Computed values

AlN, (Ga_Al–Li_Al) defect complex, charge -1, spin 1/2, about Cs symmetry by HSE06 hybrid DFT → integrated spin density summed over all Al sites 0.00 electrons, integrated spin density summed over all Ga sites -0.01 electrons, integrated spin density summed over all Li sites 0.02 electrons, integrated spin density summed over all N sites 0.99 electrons
α-Al2O3 (R-3c), Pt_Al defect, charge 0, spin 1/2, about C1 symmetry by r2SCAN on HSE06 geometries → integrated spin density summed over all Al sites 0.00 electrons, integrated spin density summed over all O sites 0.39 electrons, integrated spin density summed over all Pt sites 0.61 electrons